Compound; Symmetry; Functional; Result
Sc2Pt9Ga; P4/mmm; r2SCAN; "nearest neighbours (Pt–Ga) 2.76 Å; nearest neighbours (Pt–Pt) 2.76 Å; nearest neighbours (Sc–Pt) 2.80 Å"
Ca3Th2HfAs6; C2/m; r²SCAN+rVV10; "nearest neighbours (Hf–As) 2.79 Å; nearest neighbours (Th–As) 2.95 Å; nearest neighbours (Ca–As) 2.96 Å"
Sc4RhIn3; P4/mmm; r2SCAN; "nearest neighbours (Sc–Rh) 2.78 Å; nearest neighbours (Sc–In) 3.13 Å"
Ag7Au3Sb; P3m1; r2SCAN; "nearest neighbours (Ag–Ag) 2.84 Å; nearest neighbours (Ag–Au) 2.86 Å; nearest neighbours (Au–Au) 2.86 Å; nearest neighbours (Au–Sb) 2.88 Å"
TiAs2Te6; C2/m; r²SCAN+rVV10; "nearest neighbours (Ti–Te) 2.75 Å; nearest neighbours (As–Te) 2.81 Å"
MnRhAsO; P4/nmm; r²SCAN+rVV10; "nearest neighbours (Mn–O) 2.02 Å; nearest neighbours (Rh–As) 2.40 Å"
YPd3Au2; Cmmm; r2SCAN; "nearest neighbours (Pd–Au) 2.86 Å; nearest neighbours (Y–Pd) 2.87 Å"
Co6RhPt; P-6m2; r2SCAN; "nearest neighbours (Co–Co) 2.45 Å; nearest neighbours (Co–Rh) 2.57 Å; nearest neighbours (Co–Pt) 2.58 Å"
Cs3Pb2CuF9; C2/m; r2SCAN; "nearest neighbours (Cu–F) 1.89 Å; nearest neighbours (Pb–F) 2.37 Å; nearest neighbours (Cs–F) 3.19 Å"
NbMo2; Fmmm; r2SCAN; "nearest neighbours (Mo–Mo) 2.69 Å; nearest neighbours (Nb–Nb) 2.78 Å"
Zr4C2SbAs; P-6m2; r2SCAN; "nearest neighbours (Zr–C) 2.34 Å; nearest neighbours (Zr–As) 2.75 Å; nearest neighbours (Zr–Sb) 3.02 Å"
SrPd4As2; Cmmm; r2SCAN; "nearest neighbours (Pd–As) 2.46 Å; nearest neighbours (Sr–Pd) 3.28 Å"
Mg3Pd2Ga; P4/mmm; r2SCAN; "nearest neighbours (Mg–Pd) 2.71 Å; nearest neighbours (Mg–Ga) 2.88 Å"
YPa4S5; I4/m; r2SCAN; "nearest neighbours (Y–S) 2.73 Å; nearest neighbours (Pa–S) 2.75 Å"
LaPt4Ga6; P-6m2; r2SCAN; "nearest neighbours (Pt–Ga) 2.55 Å; nearest neighbours (La–Ga) 3.24 Å"
Mn22NiC6; Fm-3m; r2SCAN; "nearest neighbours (Mn–C) 2.07 Å; nearest neighbours (Mn–Mn) 2.46 Å; nearest neighbours (Mn–Ni) 2.54 Å"
CuAtO3(OH); Pnma; r²SCAN+U; "nearest neighbours (O–H) 0.99 Å; nearest neighbours (At–O) 1.93 Å; nearest neighbours (Cu–O) 1.95 Å"
Y3RuAu2; P4/mmm; r2SCAN; "nearest neighbours (Y–Ru) 2.97 Å; nearest neighbours (Y–Au) 3.09 Å"
K3CeTm3S8; R-3m; r²SCAN+rVV10; "nearest neighbours (Tm–S) 2.70 Å; nearest neighbours (Ce–S) 2.73 Å; nearest neighbours (K–S) 3.17 Å"
RbLaHgCl6; P-31c; r²SCAN+rVV10; "nearest neighbours (Hg–Cl) 2.68 Å; nearest neighbours (La–Cl) 2.80 Å; nearest neighbours (Rb–Cl) 3.24 Å"
PaGeO4Br; C2/m; r2SCAN; "nearest neighbours (Ge–O) 1.73 Å; nearest neighbours (Pa–O) 2.09 Å; nearest neighbours (Pa–Br) 2.96 Å"
La2NiTiO6; R-3; r²SCAN+U; "nearest neighbours (Ti–O) 1.95 Å; nearest neighbours (Ni–O) 2.05 Å; nearest neighbours (La–O) 2.40 Å"
Ni2CuSn4; R-3m; r2SCAN; "nearest neighbours (Ni–Cu) 2.50 Å; nearest neighbours (Ni–Sn) 2.58 Å"
Nb2WAu; Cmmm; r2SCAN; "nearest neighbours (Au–Au) 2.77 Å; nearest neighbours (Nb–Nb) 2.77 Å; nearest neighbours (W–W) 2.77 Å"
Y2Ni3RhGe4; P-4m2; r2SCAN; "nearest neighbours (Ni–Ge) 2.33 Å; nearest neighbours (Rh–Ge) 2.44 Å; nearest neighbours (Y–Ge) 3.09 Å"
ScUSe3; Cmcm; r2SCAN; "nearest neighbours (Sc–Se) 2.63 Å; nearest neighbours (U–Se) 2.91 Å"
Y2Cu6Al; P-3m1; r2SCAN; "nearest neighbours (Cu–Cu) 2.46 Å; nearest neighbours (Cu–Al) 2.55 Å; nearest neighbours (Y–Cu) 2.90 Å"
Ga2ZrBr6; P21/c; r²SCAN+rVV10; "nearest neighbours (Zr–Br) 2.62 Å; nearest neighbours (Ga–Br) 3.01 Å"
RhInGa; Pnma; r2SCAN; "nearest neighbours (Rh–Ga) 2.51 Å; nearest neighbours (Rh–In) 2.76 Å"
Li4PN3; Cc; r2SCAN; "nearest neighbours (P–N) 1.58 Å; nearest neighbours (Li–N) 1.95 Å"
CdMnCr4S8; F-43m; r2SCAN; "nearest neighbours (Cr–S) 2.41 Å; nearest neighbours (Mn–S) 2.41 Å; nearest neighbours (Cd–S) 2.48 Å"
Y2Au2Sn; P4/mbm; r2SCAN; "nearest neighbours (Au–Au) 2.83 Å; nearest neighbours (Y–Au) 2.94 Å; nearest neighbours (Au–Sn) 3.10 Å"